Simulation summary

With DFT (PBEsol), we obtain for the band of the bend of OH bonded to Si (one mode per cell) at the reacting site after the step O-H* + HfCp(NMe2)3 → O-Hf(NMe2)3* + CpH on α-cristobalite SiO2(101) with 4.9 single silanols per nm² (1.6 nm² cell) (remark: not checked against measurements; the product may have lower forms) an IR band intensity per simulation cell (electric field along the surface normal) of 18 km/mol.